Calculated properties

With r²SCAN, we obtain for In3SbTe2 in Immm an E_f of -0.32 eV/atom.

With HSE06, we obtain for ordered AlAs0.25P0.75 in P-43m an E_f of -0.70 eV/atom.